DFT results

- Si, substitutional Ni dopant (NiSi), charge -2, spin 1, about C3v symmetry, nucleus: Si with 4 Si at 2.34 to 2.36 Å, 3.95 Å from the atom with the most spin, mean of 3 alike: r2SCAN on HSE06 geometries local spin population from Voronoi analysis 0.003 electrons
- beta-Si3N4 (P63/m), interstitial O next to interstitial O, charge -1, spin 1/2, about C1 symmetry, nucleus: Si with 4 N at 1.72 to 1.75 Å, 2.65 Å from the atom with the most spin: PBEsol on HSE06 geometries local spin population from Voronoi analysis 0.017 electrons
- alpha-quartz SiO2 (P3221), Al–F complex (Al_Si–F_i), charge +1, spin 1/2, about C1 symmetry, nucleus: Si with 4 O at 1.60 to 1.62 Å, 3.63 Å from the atom with the most spin: DD-PBE0 on HSE06 geometries (remark: a lower, rearranged state exists; HSE06, which gave the structure, may spread the hole too far) local spin population from Voronoi analysis -0.002 electrons
- 4H-SiC, Si antisite on the C site (SiC), 4H polytype, charge +1, spin 1/2, on the quasi-cubic site of C, about C1 symmetry, nucleus: Si with 4 C at 1.88 to 1.90 Å, 4.78 Å from the atom with the most spin: DFT-HSE06 local spin population from Voronoi analysis 0.014 electrons, l = 0 projected spin population in the atom's PAW sphere -0.001 electrons, integrated p spin density inside the atomic PAW sphere 0.008 electrons, atomic d spin population ρ_d (PAW sphere) 0.007 electrons
- monoclinic HfO2, Hf-site Ti (TiHf), charge -2, spin 1, about C1 symmetry, nucleus: Hf with 7 O at 2.06 to 2.25 Å, 4.02 Å from the atom with the most spin: DD-PBE0 on HSE06 geometries local spin population from Voronoi analysis 0.004 electrons